Calculated properties

(001)-oriented Sn₂CuBa surface in Cmcm, orthorhombic, 9.2-Å-thick slab / PET-OMAD-S (machine-learned potential) / surface energy σ 0.7 J/m²
(110)-oriented AlNiRuMg surface in F4̄3m, cubic, 12.6-Å-thick slab / optB88-vdW (remark: doubtful: it includes the strain energy of another functional's geometry) / surface energy σ 2.0 J/m²
Ag2CuSbSe4 in I-42m, (100) surface, 5.7 Å film / BEEF-vdW (remark: doubtful: it includes the strain energy of another functional's geometry) / surface energy σ 0.4 J/m²
Nb8Ir in I4/mmm, (110) surface, 6.8 Å film / PBEsol / surface energy σ 2.7 J/m²
TaAs in P63/mmc, (10-10) surface, 17.3 Å film / LDA (remark: doubtful: it includes the strain energy of another functional's geometry) / surface energy σ 1.8 J/m²
(101̄0)-oriented Cu₄BaAs₂ surface in R3̄m, rhombohedral, 3.6-Å-thick slab / PBEsol / surface energy σ 1.1 J/m²
(101)-oriented GaFe₂Ti₃ surface in P4/mmm, tetragonal, 8.3-Å-thick slab / LDA (remark: doubtful: it includes the strain energy of another functional's geometry) / surface energy σ 2.6 J/m²
(112̄0)-oriented AlZn₂PtY₄ surface in R3̄m, rhombohedral, 9.9-Å-thick slab / HSE06 (remark: doubtful: it includes the strain energy of another functional's geometry) / surface energy σ 1.1 J/m²
ZrTiPd in P4/nmm, (001) surface, 10.5 Å film / BEEF-vdW / surface energy σ 2.4 J/m²
(010)-oriented Rh₃Mn₂Ge surface in Cmmm, orthorhombic, 6.4-Å-thick slab / PBEsol / surface energy σ 1.7 J/m²
Cu2HgGeS3Te in Cm, (010) surface, 4.0 Å film / r2SCAN / surface energy σ 0.4 J/m²
(110)-oriented ordered PbS₀.₅Se₀.₅ surface in I4₁/amd, tetragonal, 10.6-Å-thick slab / optB88-vdW (remark: doubtful: it includes the strain energy of another functional's geometry) / surface energy σ 0.6 J/m²
InAu2Sb in P-6m2, (11-20) surface, 4.3 Å film / HSE06 (remark: doubtful: it includes the strain energy of another functional's geometry) / surface energy σ 0.6 J/m²
(001)-oriented TlKCl₄ surface in I4₁/a, tetragonal, 11.3-Å-thick slab / PBEsol / surface energy σ 0.1 J/m²
TiAuAl in I4mm, (110) surface, 10.4 Å film / PET-MAD-S 1.6 (machine-learned potential) / surface energy σ 1.5 J/m²
(010)-oriented Sn₅PbTe₆ surface in C2/m, monoclinic, 6.7-Å-thick slab / PBEsol / surface energy σ 0.5 J/m²